Simulation summary

Within r²SCAN+rVV10, the reaction GeH4(g) → GeH3* + H* (dissociative adsorption) at the two atoms of one dimer (bare Si and bare Si) on otherwise Cl-terminated Si(001)-(2×1) (2.36 nm² cell) is found to have a d(Ge–Si) at the TS (bond formed) of 3.02 angstrom, a d(H–Si) at the TS (bond formed) of 1.57 angstrom, a d(Ge–H) at the TS (bond cleaved) of 1.87 angstrom and a lower bound on the TS imaginary frequency of 212 cm⁻¹.